Calculations on Li5Ba6Cu5CdGe4Si2S24 [P1] with r²SCAN yield a shear modulus G of 27 GPa and an E of 68 GPa.
With r²SCAN, we obtain for GaMoWB<sub>2</sub> [Pmmn, no. 59] a shear modulus G of 167 GPa and an E of 414 GPa.